Calculated properties

r2SCAN predicts that Zn2BeO3 in Cc has a density of 5.28 g/cm³, an energy above competing phases of 36 meV/atom and a cohesive energy of 4.59 eV/atom.

r²SCAN+rVV10 gives 1T-FeTe2 in P-3m1 a density of 7.01 g/cm³, an energy above competing phases of 70 meV/atom, a cohesive energy of 3.34 eV/atom and a states at Fermi level of 0.60 per eV per atom. Experimentally, FeTe2 (Pnnm) has a density of 8.094 g/cm³ (300 K) and a cohesive energy of 3.02 eV per atom (atomization enthalpy at 298 K, from formation enthalpy).

r²SCAN+rVV10 predicts that CuAuGeSe3 in Pna21 has a density of 6.88 g/cm³, an energy above competing phases of 59 meV/atom and a cohesive energy of 3.54 eV/atom.

r²SCAN+rVV10 predicts that TiSnAs2 in P-3m1 (NSP calculation) has a density of 6.45 g/cm³, a cohesive energy of 4.08 eV/atom and a states at Fermi level of 0.495 per eV per atom.